First-principles data

According to r²SCAN, Mg31Zn8RuO40 (P4/mmm) has a modulus of rigidity of 120 GPa and a Young's modulus (Y) of 293 GPa. At the r²SCAN level, BaCuScTe3 (Cmcm) shows an enthalpy of formation of -1.36 eV per atom.